Calculated properties

With transition-state theory on optB88-vdW//r2SCAN+rVV10, we obtain for the reaction O-[C3H9Si]* + MoO2Cl2 → O-MoOCl2(O[C3H9Si])* at a full inhibitor layer of (dimethylamino)trimethylsilane (bound by SiMe3(NMe2) + H* → SiC3H9* + C2H7N; 3.1 per nm²), less one molecule per cell, on m-HfO2(-111) with surface hydroxyls present as bridging OH (2.3 nm⁻²) and terminal OH (2.3 nm⁻²) (1.31 nm² cell, gas at 10 Pa) (remark: not checked against measurements; a higher saddle may lie on the way; the product can fall back, so it assumes a further step that takes 1 s; the reference layer relaxed to a lower form; with estimated vibrations) a log10 of the net rate per site in s⁻¹, ignoring competing reactions (250 °C) of 0.8, a log10 of the net rate per site in s⁻¹, ignoring competing reactions (400 °C) of -0.1 and a log10 of the net rate per site in s⁻¹, ignoring competing reactions (550 °C) of -2.4.
With transition-state theory on rev-vdW-DF2//r2SCAN+rVV10, we obtain for the reaction [C2H6N]* + HfI4 → I* + [C2H6N]HfI3 at a full inhibitor layer of bis(dimethylamino)dimethylsilane (bound by SiMe2(NMe2)2 → SiC4H12N* + C2H6N*; 1.3 per nm²) on bare W(110) (1.48 nm² cell, gas at 10 Pa) (remark: not checked against measurements; an unconfirmed saddle; with estimated vibrations) a log10 of the net rate per site in s⁻¹, ignoring competing reactions (250 °C) of -5.3 and a log10 of the net rate per site in s⁻¹, ignoring competing reactions (350 °C) of -4.7.